First-principles data

crystal  space group  method  net spin moment [μB per atom]
YLiS₂  R3̄m  HSE  0.0